Formula, Symmetry, Case, Functional, Remark, Result
monoclinic CdHg2Se5Zn2, "Cm, no. 8", "Mn_{Zn} (site 1 of 2), on 1 of 6 sublattice sites", HSE, -, calculated widest band gap in the vicinity of the Fermi level 0.801 eV; calculated E_gap (HOMO-LUMO) 0.801 eV; total spin moment ms of the cell 5 μ_B; largest on-site spin moment 4.558 μ_B
trigonal AlAsIn3N3, "P3m1, no. 156", -, r2SCAN+SOC, -, electronic DOS in a window of about ±0.4 eV centered on the Fermi energy 0.063 states/eV per atom
monoclinic AsBa2GaSn, "P2_1/m, no. 11", "(100) surface, t_film = 15.0 Å", DFT-LDA, -, calculated energy band gap 0.0 eV
AlBAs2, P-4m2, -, HSE, -, calculated widest band gap in the vicinity of the Fermi level 1.237 eV; calculated E_gap (HOMO-LUMO) 1.237 eV
rhombohedral copper(III) fluoride, "R-3c, no. 167", "Cd_{Cu}, on 1 of 8 sublattice sites", WC, doubtful: it includes the strain energy of another functional's geometry, substitution energy -0.8 eV
MgC2, P42/mnm, "(110) surface, 5.5 Å film", HISS, -, calculated energy band gap 5.1 eV
Pb3SeTe2, Pmmn, "(100) surface, 8.9 Å film", PET-OMat-S (machine-learned potential), -, surface energy 0.2 J m-2
orthorhombic CaPd2Sn, "Pna2_1, no. 33", "(100) surface, t_film = 7.5 Å", DFT-LDA, doubtful: it includes the strain energy of another functional's geometry, surface energy 1.2 J m-2